Computed values

DFT-r2SCAN run on Ba₂CN₂Br₂ in C2/m finished: mean atomic volume = 26.8 A^3/atom
GW (G0W0 from PBEsol) run on Zn₄STe₃ in Amm2, neutral Te on the Zn site (Te_Zn) (next to 1 S and 3 Te), 32-atom host supercell (remark: doubtful: the step to a band edge, which was taken from another method's bands, may not hold here) finished: theoretical maximum bandgap in the neighbourhood of the Fermi energy = 1.156 eV, theoretical ε(lowest unoccupied) − ε(highest occupied) = 1.156 eV